First-principles data

With r2SCAN, we obtain for Heusler Co2FeSn (Fm-3m) a mean energy of a set of vacancies of 0.67 eV.